First-principles data

| crystal | space group | system | functional | remark | result |
|---|---|---|---|---|---|
| (0001) surface of ruthenium with every fcc hollow occupied by one hydrogen atom | - | O atom (in C2H5O; bonded to C, and to 3 Ru of the surface) of reacted MeCHO (turned into C2H5O (with H from the slab, on Ru)), surface concentration Γ = 0.99 nm⁻² | r2SCAN ΔSCF on r2SCAN+rVV10 geometries | not checked against measurements; other products may be lower | core-level O 1s binding-energy shift (relative to O bonded to C in gaseous MeCHO, after adding the adsorbate-free surface's work function) -2.17 eV; initial-state part of the O 1s shift (relative to O bonded to C in gaseous MeCHO, after adding the adsorbate-free surface's work function) 2.10 eV; final-state (screening) part of the O 1s shift (relative to O bonded to C in gaseous MeCHO, after adding the adsorbate-free surface's work function) -4.27 eV |
| amorphous InGaZnO4 (cooled at 3 K/ps) | - | O atom (of those within 4 Å) whose 1s level changes most at an O vacancy holding one H (charge +1) | HSE06 ΔSCF on r2SCAN geometries | not checked against measurements; a learned potential made the glass; without the cell's charged background, about 0.2 eV higher per unit of positive charge; some sites include a lasting rearrangement of the glass | core-level O 1s binding-energy shift (relative to its element's mean in the defect-free film, mean over 21 sites) -0.07 eV; core-level O 1s binding-energy shift (relative to its element's mean in the defect-free film, lowest of 21 sites) -1.25 eV; core-level O 1s binding-energy shift (relative to its element's mean in the defect-free film, highest of 21 sites) 0.93 eV; core-level O 1s binding-energy shift (relative to its element's mean in the defect-free film, mean over the 3 sites where it's bonded to 2 In and 1 Ga) -0.25 eV; core-level O 1s binding-energy shift (relative to its element's mean in the defect-free film, mean over the 3 sites where it's bonded to 1 In and 2 Ga) 0.53 eV |
| cubic Sc2O3 | Ia-3 | N on O's site, charge -1, atom: O with 4 Sc at 2.06 to 2.17 Å, 2.8 Å from the defect | HSE06 ΔSCF on r2SCAN geometries | such values missed their lab check | core-level O 1s binding-energy shift (relative to the perfect crystal) -0.37 eV |
| β-Ga2O3 | C2/m, #12 | O interstitial, charge 0, on the O site with 3 Ga at 1.84 to 1.94 Å, atom: O with 1 O at 1.45 Å and 2 Ga at 1.86 to 1.92 Å, bonded to the defect's own O | PBEsol ΔSCF on r2SCAN geometries | such values missed their lab check | core-level O 1s binding-energy shift (relative to the same site in the perfect crystal) 1.83 eV; core-level O 1s binding-energy shift (relative to the mean over O's sites in the perfect crystal) 1.61 eV |
| TiN(001)/m-HfO2(010)/TiN(001) stack | - | O atom (bonded to 3 Hf at 2.06 to 2.16 Å; 4.4 Å into the monoclinic HfO2(010) from the electrode's outer plane) in a stack | LAK ΔSCF on r2SCAN geometries | atoms' shifts narrowly missed their lab check; one small model of the interface; the stack has a lower, rebuilt form; the shift's zero is unsure by a few tenths of an eV | core-level O 1s binding-energy shift (relative to the mean line 3 to 5.5 Å from the metal in the monoclinic HfO2(010)) 0.11 eV |
| m-ZrO2(010) with TiN(001) top and bottom electrodes and 5.5 additional O atoms per nm² | - | O atom (bonded to 3 Ti at 1.88 to 2.05 Å; bonded to the added Ti; 1.8 Å into the monoclinic ZrO2(010) from the electrode's outer plane) at Ti on Zr's site (3.0 Å into the monoclinic ZrO2(010) from the electrode's outer plane) in a stack | r2SCAN ΔSCF | atoms' shifts narrowly missed their lab check; one small model of the interface; the shift's zero is unsure by a few tenths of an eV | core-level O 1s binding-energy shift (relative to the mean line 3 to 5.5 Å from the metal in the monoclinic ZrO2(010) without the defect) -0.61 eV |
| OH-terminated α-cristobalite SiO2(101) bearing 4.9 single Si–OH groups per square nanometer | - | O atom (in C2H7HfO2; bonded to C and Hf; accepting an H bond from O; one of 2 alike) of the adsorbed product of the step O-Hf(OMe)3* → O-HfH(OMe)2* + H2C=O (earlier: Hf(OMe)4 monomer binds at O-H and loses OMe as MeOH), surface concentration Γ = 0.61 nm⁻² | PBEsol ΔSCF on r2SCAN+rVV10 geometries | not checked against measurements; the product may have lower forms | core-level O 1s binding-energy shift (relative to O bonded to C and Hf in gaseous Hf(OMe)4) 0.26 eV |
| amorphous Al2O3 on amorphous SiO2 | - | O atom (bonded to 3 Al at 1.78 to 1.85 Å; 2.5 Å from the defect's centre; 0.7 Å into the amorphous Al2O3 from the interface) at interstitial H (charge -1; 0.3 Å into the amorphous SiO2 from the interface) in a stack | HSE06 ΔSCF | atoms' shifts narrowly missed their lab check; one small model of the interface; includes a wider rearrangement of the stack; atoms move off their sites | core-level O 1s binding-energy shift (relative to the same atom without the defect) -1.55 eV |